Calculated properties

Compound, Symmetry, Theory, Energy difference ΔE with respect to the Cm arrangement having 57% dissimilar-atom pairs [meV per atom]
AlGaYN₃, #4, PET-MAD-S 1.6 (machine-learned potential), -2.188